* B3N2P in C222, no. 21, external pressure of 6 GPa: LDA average volume per atom 7 A^3/atom
* HfZrZnIn in I4/mmm: LDA (remark: doubtful: it includes the strain energy of another functional's geometry) ΔH_f -0.3 eV per atom
* Ir2Ni in P-3m1, no. 164, +1% strain applied along the [11-20] axis: HISS calculated electronic band gap 0.0 eV
* InAl3N4 in Pm, no. 6, +1% (010) biaxial strain: r²SCAN a 5.241 Å, b 3.176 Å, lattice parameter c 5.647 Å, density 4.449 g/cm3, average nearest-neighbor distance 1.920 Å, minimum first-shell coordination distance d_min of N 1.844 Å
* Mg2Hg2TeSe3 in Fmm2, no. 42: MS0 average volume per atom 29 A^3/atom
* Zr2CO in P4/mmm, no. 123: LDA (remark: doubtful: it includes the strain energy of another functional's geometry) ZrC–ZrO mixing energy (Fm-3m endmembers as reference) -127.7 meV per atom
* FrTl2NbS4 in I-42m, no. 121, -1.6% strain applied along the [110] axis: r2SCANh calculated electronic band gap 3.4 eV
* MoInO4 in Cmmm, no. 65: PBEsol bulk modulus B 198 GPa
* LiZrSe2 in P-3m1, no. 164: PET-MAD-S 1.6 (machine-learned potential) average volume per atom 20 A^3/atom
* MnP-type NiSi in Pnma, -3% uniaxial strain along [001]: PBEsol mean density of states in a window of roughly ±0.2 eV centred on E_F 0.227 states/eV per atom, E_strain 4.863 meV per atom, longitudinal stress in uniaxial tension (+) or compression (−) -4.431 GPa
* Hf3TiRh4P4 in P-43m, no. 215: PBEsol bulk modulus B 182 GPa
* Nb3Ru4Cu in I4/mmm, no. 139, -3.6% (001) biaxial strain: r²SCAN (remark: doubtful) mean density of states in a window of roughly ±0.2 eV centred on E_F 0.349 states/eV per atom